PET-OMat-S (machine-learned potential) predicts that Hf<sub>2</sub>TiVMo<sub>8</sub> [P-4m2, no. 115] has a volume of 17.3 Å³ per atom.